First-principles data

We ran r2SCAN on a N dopant on a Se site next to H in an interstitial position in zincblende zinc(II) selenide (space group F-43m, No. 216) (in the q = 0 charge state) (remark: such values missed their lab check, which had only other elements) and found that its initial-state Zn 2p binding-energy shift from the perfect crystal (mean over 3 atoms 2.2 Å from the defect's centre) is -0.41 eV, its initial-state Zn 2p binding-energy shift from the perfect crystal (one atom 3.0 Å from the defect's centre) is 0.68 eV, its initial-state Se 3d binding-energy shift from the perfect crystal (mean over 4 atoms 3.9 Å from the defect's centre, the lower in value of 2 sorts there) is -0.07 eV, its initial-state Se 3d binding-energy shift from the perfect crystal (mean over 3 atoms 3.9 Å from the defect's centre, the higher in value of 2 sorts there) is 0.23 eV and its initial-state Se 3d binding-energy shift from the perfect crystal (mean over 3 atoms 4.1 Å from the defect's centre) is -0.12 eV.
When the oxygen vacancy (V_O) close to the interface of gallium-terminated GaAs(001) with HfO2 (2.3 Å into the amorphous HfO2 from interface 2, the lower cation-terminated (001) face of GaAs against HfO2, at a site bonded to 3 Hf) is calculated with TASK (remark: one site in one model; one charge is only metastable; the defect moves or rebonds away from this site; not converged with the cell's size; a lower structure may be missing; the same calculation in HSE06 missed its lab check), the transition level above valence band of GaAs (+2/0) is 2.39 eV.
We ran RPBE//rev-vdW-DF2 on CH3OH(a) → CH3(a) + OH(a) on Mo(110) precovered with 4.5 × 10¹⁴ N(CH3)2/cm² (periodic surface cell of 1.12 square nanometres) (remark: the layer rearranges into a higher form than its reference, and a lower one may exist; only an estimate, as no saddle converged; the reactant is unbound in this method, so this means little) and found that its activation barrier from the adsorbed reactant is 1.41 eV.
When heavily B-doped diamond (Fd-3m, doping concentration 1.4 × 10²¹ cm⁻³, 0.781% of C lattice sites) (periodically doped with neutral impurities, r2SCAN cell parameters from before doping, excluding SOC) is calculated with TASK on r²SCAN geometries (remark: the same calculation in HSE06 missed its lab check), the calculated change in the band gap (undoped host with as many holes in jellium) is 0.013 eV, the optical effective mass (undoped host with as many holes in jellium) is 0.443 m_e and the unscreened plasma energy (undoped host with as many holes in jellium) is 2.08 eV.
We ran ωB97M-V/SMD//B3LYP-D4 on the third transition state in the aqueous cleavage of the Si-O bond of Si(NH2)2(OH)-OSiH3 (a cluster model of silicon oxynitride) by F⁻ with NH4⁺ (3 further explicit waters, etchant at 1 mol/L, its parts already together, associative path; at this point: Si-F forms) and found that its Si-O Wiberg bond order (bond to the leaving group) is 0.65, its intrinsic atomic orbital charge on the central Si is 1.83 e, its intrinsic atomic orbital charge on the leaving O is -1.03 e and its Si-F Wiberg bond order (forming bond) is 0.13.
When polar orthorhombic HfO2 (space group Pca2_1) with 12.5% of the cations replaced by Sc and 6.25% by Mo (0 GPa, Hf26Sc4Mo2O64 quasirandom supercell, single configuration) is calculated with HSE06 on r²SCAN+rVV10 geometries (remark: not checked against measurements), the calculated band gap (counting any defect levels) is 2.95 eV.
We ran HSE06 on nitrogen interstitial close to the SiO2/Si3N4 interface (depth 5.9 Å in amorphous Si3N4 measured from interface 1, 3 Si bonds in the +1 charge state, 3 Si bonds in the -1 charge state, E_F at VBM(a-Si3N4), chemical potential from isolated N2) (remark: one site in one model; not checked against measurements) and found that its formation energy (charge 0) is 1.64 eV and its formation energy (charge -1) is 3.17 eV.
We ran HSE06 on C_Si + H near the 4H-SiC/SiO2 interface (polar faces) (3.8 Å from the SiO2/4H-SiC(000-1) C-face interface (interface 2), on the 4H-SiC side) (remark: one site in one model; shallow levels aren't counted; the passivant doesn't stay bonded at the defect) and found that its stable charge with the Fermi level at the VBM of 4H-SiC is 1 e and its stable charge with the Fermi level at the CBM of 4H-SiC is -1 e.
We ran HISS on interstitial O near the interfaces of the Si(110)/SiO2/HfO2 stack (within the amorphous SiO2 layer, 1.1 Å from its boundary with the upper (110) face of Si (interface 1), q = 0: bound to 2 Si, q = -2: bound to 2 Si) (remark: one site in one model; shallow levels aren't counted; the defect moves or rebonds away from this site) and found that its stable charge across the gap of Si is 0.00 e.
We ran HISS on near-interface Cu_Ga plus H in an a-SiO2/a-InGaZnO4 stack (2.8 Å from interface 1 on the amorphous InGaZnO4 side) (remark: one site in one model; shallow levels aren't counted; a broken-symmetry spin state) and found that its stable charge with the Fermi level at the VBM of amorphous InGaZnO4 is 3 e and its stable charge with the Fermi level at the CBM of amorphous InGaZnO4 is -1 e.
We ran LAK on r²SCAN geometries on P-4m2 Si3Ge with 1.9×10²⁰ N atoms/cm³ occupying 0.521% of the Si positions (ordered alloy, periodic neutral doping, site next to 4 Si atoms, host r2SCAN lattice, single mirror plane at the site, without spin-orbit coupling) (remark: not checked against measurements; one dopant per cell can't show mixed charge states) and found that its number of free carriers per dopant in the host's bands is 0.00.
When an O atom (neighbours Ga at 1.88 Å (which has 4 O), Zn at 1.98 Å (4 O), In at 2.11 Å (5 O)) in amorphous InGaZnO4 generated with a cooling rate of 270 K/ps (melt-quench model no. 7, without defects, 1 eV smearing, energy calibration from the experimental ZnO peak position) is calculated with LAK with a full core hole on r²SCAN geometries (remark: such values missed their lab check; a learned potential made the glass), the onset of the O K-edge absorption (where the cross-section reaches 0.25 Mb) is 531.70 eV, the centroid of the O K-edge absorption (over 528 to 548 eV) is 538.44 eV, the peak energy of the O K-edge absorption (1st of 4 peaks) is 532.9 eV, the peak energy of the O K-edge absorption (2nd of 4 peaks) is 536.3 eV, the peak energy of the O K-edge absorption (3rd of 4 peaks) is 538.4 eV and the peak energy of the O K-edge absorption (4th of 4 peaks) is 545.2 eV.
When vanadium (V, which isn't a vacancy) on La's site in hexagonal La2O3 (space group P-3m1) (net spin 0 μB at charge +2 and 1 μB at charge +1) is calculated with DD-r²SCAN (remark: such barriers missed their lab check, and real ones can be far lower), the Marcus capture barrier (electron capture at charge +2) is 0.57 eV.
When gaseous CrCl2 (name: chromium dichloride) is calculated with binary-encounter-Bethe (BEB) theory on G0W0 levels//ωB97X-D3(BJ) (remark: not checked against measurements), the total electron-impact ionization cross section at 100 eV is 10.1 Å², the total electron-impact ionization cross section at 200 eV is 8.21 Å², the total electron-impact ionization cross section at 500 eV is 4.93 Å² and the total electron-impact ionization cross section at 1000 eV is 3.02 Å².
When Re on Ta's site in Ta3N5 (space group Cmcm) (on the 8f site with 6 N neighbours at a mean 2.09 Å) is calculated with DD-RSH-CAM (remark: spin-orbit coupling matters here, and is left out; less sure for a partly filled d or f shell), the transition level above valence band (+2/+1) is 1.34 eV, the transition level below conduction band (+2/+1) is 0.97 eV, the transition level above valence band (+1/0) is 1.67 eV, the transition level below conduction band (+1/0) is 0.64 eV, the transition level above valence band (0/-1) is 1.97 eV and the transition level below conduction band (0/-1) is 0.34 eV.
When a Ga atom (bonded to 4 O at 1.84 to 1.94 Å) in a-In-Ga-O (cation ratio In:Ga = 1:1) (defect-free, melt-quenched sample 7) is calculated with r²SCAN with semicore states (remark: such values missed their lab check; a learned potential made the glass; the sign means little, as η is near 1), the quadrupole coupling C_Q of ⁷¹Ga is 24.2 MHz.